First-principles data

formula & method & remark & calculated insulator gap [eV] \\
\hline
amorphous Al0.7Ca0.3O1.35 on 4H-SiC & dielectric-dependent PBE0 & a learned potential made the glass & 6.869 \\
amorphous Ba0.9Ta0.1O1.15 on monolayer MoTe2 & dielectric-dependent PBE0 & a learned potential made the glass; this method failed its lab check & 4.136 \\